{"compound": "clean Ru(0001) vs. amorphous HfO₂ with 6.7 OH/nm²", "system": "initial uptake of bis(ethylcyclopentadienyl)ruthenium after the inhibitor butanal (100 Pa; a full layer wherever it stays), precursor supplied at 10 Pa", "method": "transition-state theory on optB88-vdW//r2SCAN+rVV10 (no better than guessing on published processes)", "remark": "r2SCAN+rVV10 missed its lab check on sticking probabilities; first steps on ideal surfaces, not a film's selectivity; one patch of a glass that a learned potential made; this approach missed its lab check on selectivity; uptake on HfO2 is rough; uptake on Ru(0001) is rough", "decadic logarithm of the uptake rate ratio r(Ru(0001))/r(HfO₂) at 350 °C": 0.4}